Simulation summary

[sX-LDA] PtS2 [P63mc]: computed Eg^dir = 1.506 eV